{"compound": "Ta substituting for Hf near the a-HfO₂/a-SiO₂ interface", "system": "d = 0.1 Å from interface 2 into a-HfO₂, local coordination 7 × O", "method": "TASK", "remark": "one site in one model; includes a wider rearrangement of the stack; not converged with the cell's size; the same calculation in HSE06 missed its lab check", "(-1/-3) charge transition level above the a-HfO₂ VBM [eV]": 4.04}
{"compound": "oxygen vacancy with incorporated hydrogen near the interface between amorphous HfO₂ and the amorphous Al₂O₃ beneath it", "system": "0.9 Å from interface 1 on the amorphous Al₂O₃ side", "method": "HISS", "remark": "one site in one model; a metastable level in HSE06; includes a wider rearrangement of the stack; the same calculation in HSE06 missed its lab check", "(0/-1) charge transition level above the a-HfO₂ VBM [eV]": 4.67}